Computed values

[HSE] In2.5Ga4.5Te10 (R32), random solid solution: band gap from the valence band maximum to the conduction band edge near k = (0, 0.6, 0.48) = 1.71 eV, gap from the valence-band maximum to the Γ-point conduction-band edge = 1.88 eV
[r²SCAN with HSE06 band edges] BaCu2O2 (I41/amd), K_Ba center: (-/0) acceptor level above the valence band = 0.07 eV, (-/0) acceptor level below the conduction band = 2.52 eV
[HSE] Zn4O(AsO4)2 (P21/c), Zn vacancy, site 4e at 0.29 0.74 0.96: (2-/-) double acceptor level above the valence band = 1.49 eV, (2-/-) double acceptor level below the conduction band = 2.31 eV
[r²SCAN with HSE06 band edges] Ag4CdSi2S7 (Cc), Cd_Ag center, 4a (0.07, 0.29, 0.36), allowed μi giving the lowest defect ΔHf: defect formation enthalpy with the Fermi energy at midgap = 0.58 eV
[HSE] RbC4N5 (P21/c), O_N center, reduced coordinates (0.43, 0.22, 0.77), position 4e: (0/+) donor level above the valence band = 2.54 eV, (0/+) donor level below the conduction band = 2.45 eV, (-/0) acceptor level above the valence band = 3.69 eV, (-/0) acceptor level below the conduction band = 1.30 eV
[r²SCAN] Ti2Mn2CoIrSi2 (P-4m2), (100) surface, ending in TiMnCoSi over TiMnIrSi: work function φ = 4.39 eV
[HSE] monoclinic ZrO2 (P21/c), C on O's site next to Mg on Zr's site (remark: the host may rearrange around C_O–Mg_Zr(+6); C_O–Mg_Zr(+6) may not be converged): (4+/6+) transition level above the valence band = 0.43 eV, (4+/6+) transition level below the conduction band = 4.78 eV
[r²SCAN+rVV10 with HSE06 band edges] ZnTe (P63mc), Te_i center: number of singly occupied orbitals in the +2 charge state = 0.00, number of singly occupied orbitals in the +1 charge state = 1, number of singly occupied orbitals in the 0 charge state = 0.00, number of singly occupied orbitals in the -2 charge state = 0.00
[r²SCAN with HSE06 band edges] β-La2WO6, Co_W center, at (0.05, 0.73, 0.82), Wyckoff 4a (remark: further charges may be stable): (3-/2-) triple acceptor level above the valence band = 2.61 eV, (3-/2-) triple acceptor level below the conduction band = 2.14 eV, (4-/3-) transition level above the valence band = 3.45 eV, (4-/3-) transition level below the conduction band = 1.30 eV
[r²SCAN] ordered Cd0.5Zn0.5S(11-3) (Cm), outermost layer CdZnS2, subsurface CdZnS2, from the bulk band edges: EA = 4.38 eV
[r²SCAN with HSE06 band edges] WO3 (P21/c), N_O center, reduced coordinates (0.04, 0.54, 0.28), position 4e: number of singly occupied orbitals in the +3 charge state = 0.00, number of singly occupied orbitals in the +2 charge state = 1, number of singly occupied orbitals in the +1 charge state = 0.00, number of singly occupied orbitals in the -1 charge state = 0.00
[r²SCAN with HSE06 band edges] ternary skutterudite Co2Ge3Te3, N_Te center, Wyckoff site 18f, x = 0.05, y = 0.6, z = 0.6 (remark: further charges may be stable): ZPL (h⁺ capture at q = -1) = 0.64 eV, structural relaxation energy after a defect of charge -1 captures a hole = 0.60 eV, average phonon energy for hole capture in charge state -1 = 11 meV, HR factor S, lower limit (h⁺ capture, charge state -1) = 55.0, classical NMP hole-capture barrier (initial charge state -1) = 0.00 eV